| compound | space group | system | method | result |
|---|---|---|---|---|
| rhombohedral Al3CuY2 | #166 | partner: Al(111), face: (1 0 1) | r2SCAN meta-GGA | work of adhesion Wad on Al(111) (r2SCAN) 2.16 J m-2 |
| C40 TaSi2 | P6422 | - | r2SCAN meta-GGA | work of adhesion Wad on Al(111) (r2SCAN) 2.87 J m-2; specific interfacial energy in contact with aluminum (111) using the r2SCAN functional 0.58 J m-2; r2SCAN wetting ratio with Al(111) 1.52 |